{"formula": "Si2CN4", "sg": "#41", "case": "P interstitial", "xc": "HSE06", "remark": "a lower state may be missing; a further charge may be stable; the carriers may be the host's own; a charge may not be stable; this method missed its lab check", "lower end of the stable charge-state range [e]": -3}
{"formula": "W at the Σ3 (112)[1-10] symmetric tilt grain boundary in fcc Ir", "case": "substituting for Ir, 1.38 solute atoms per nm²", "xc": "LAK + Landauer transport", "remark": "the same calculation in r2SCAN missed its lab check on pure metals' clean boundaries; the solute hardly binds there; the solute's site lies off the boundary plane; may not be converged", "increase in resistance-area product over the clean boundary [fΩ m²]": 0.059, "RA product [fΩ m²]": 0.662, "mean probability of electron backscattering at the interface [%]": 56.5, "areal Landauer conductance [×10¹⁵ S/m²]": 0.8532}
{"formula": "ZnTe (space group F-43m) doped with I to 1.1×10²¹ cm⁻³ (6.25% substitution of Te)", "case": "ordered neutral dopants, r2SCAN+rVV10 lattice parameters of the pristine host, spin-orbit coupling neglected", "xc": "r2SCAN", "remark": "the same calculation in HSE06 missed its lab check; the sampled k-points may miss some valleys", "Fermi energy E_F above the valence-band maximum (VBM) [eV]": 2.572, "increase in the optical absorption threshold energy [eV]": 0.796, "m*_opt (electrons) [m_e]": 0.292, "bare plasma frequency ω_p [eV]": 2.29}
{"formula": "α-cristobalite SiO2(101) with 4.9 single silanols per nm²", "case": "reaction O-AlMe2* + H2O2 → O-AlMe(OMe)* + H2O (oxidant's insertion; following O-H* + AlMe3 → O-AlMe2* + CH4; the grafted Al is bonded to one O and one OH of the surface), 1.63 nm² cell", "xc": "transition-state theory on rev-vdW-DF2//r2SCAN+rVV10", "remark": "not checked against measurements; a lower path may exist", "log10 of the first-order rate constant in s⁻¹ for barrier crossing from the adsorbed state at 100 °C": 8.9, "log10 of the first-order rate constant in s⁻¹ for barrier crossing from the adsorbed state at 200 °C": 10.1, "log10 of the first-order rate constant in s⁻¹ for barrier crossing from the adsorbed state at 300 °C": 10.8, "log10 of the first-order rate constant in s⁻¹ for barrier crossing from the adsorbed state at 400 °C": 11.4}